Simulation summary

Hf1 O4 Zr1 (Pc), cobalt incorporated on the hafnium sublattice, polar orthorhombic phase, Hf and Zr in alternate (001) planes, charge -2, spin 3/2, about C1 symmetry, nucleus: Co with 6 O at 2.08 to 2.28 Å, part of the defect and with the most spin by DFT-HSE06 (remark: transition-metal guests' couplings missed their lab check; the orbital term is left out, and may be large) -> one-third of the trace of the ⁵⁹Co hyperfine tensor -168 MHz, ⁵⁹Co dipolar hyperfine term A_dip (A∥ = A_iso + 2A_dip) -9.19 MHz
tetragonal SrTiO3 (I4/mcm), cobalt incorporated on the titanium sublattice, charge 0, spin 1/2, about C1 symmetry, nucleus: O with 1 Ti at 1.92 Å, 1 Co at 1.94 Å and 4 Sr at 2.67 to 2.78 Å, 1.94 Å from the atom with the most spin by DFT-HSE06 (remark: some of the distortion may be the host's own) -> isotropic ¹⁷O HFCC -3.03 MHz, anisotropic ¹⁷O hyperfine coupling constant b (A∥ = a + 2b) -4.57 MHz, e²qQ/h for ¹⁷O -4.93 MHz, asymmetry of the EFG tensor 0.13, spin density integrated over the atom's Voronoi cell 0.005 electrons, PAW-sphere p spin population of the atom 0.002 electrons